First-principles data

Pt2HfMgSb2 [#122] by DFT-r2SCAN → second-order elastic constant C11 185 GPa, second-order elastic constant C12 94.1 GPa, second-order elastic constant C13 91.6 GPa, second-order elastic constant C33 186 GPa, second-order elastic constant C44 66.6 GPa, second-order elastic constant C66 61.7 GPa
AlSiAsSe [#156] by r²SCAN+rVV10 → second-order elastic constant C11 125 GPa, second-order elastic constant C12 28.6 GPa, second-order elastic constant C13 11.0 GPa, second-order elastic constant C33 27.6 GPa, second-order elastic constant C44 7.4 GPa, second-order elastic constant C14 -4.4 GPa
SrZnCoP2O8 [#2] by r²SCAN+U → second-order elastic constant C44 53.1 GPa, second-order elastic constant C55 45.3 GPa, second-order elastic constant C66 48.8 GPa, second-order elastic constant C14 9.9 GPa, second-order elastic constant C15 16.4 GPa, second-order elastic constant C16 6.8 GPa
NiYF6 [#2] by r²SCAN+U → second-order elastic constant C24 12.7 GPa, second-order elastic constant C25 10.3 GPa, second-order elastic constant C26 -4.0 GPa, second-order elastic constant C34 -4.6 GPa, second-order elastic constant C35 -1.2 GPa, second-order elastic constant C36 -6.3 GPa